formula	symmetry	system	functional	remark	result
GaAl7N8	Cmmm	+1% biaxial strain in the (001) plane	PBEsol	without LO-TO splitting	highest phonon wavenumber at q = 0 (without LO–TO splitting) 743 cm^-1
potassium lithium palladium chloride (KLiPdCl6)	P312	biaxially strained by -0.8% in the (11-20) plane	r2SCAN	-	low-frequency dielectric constant 5.8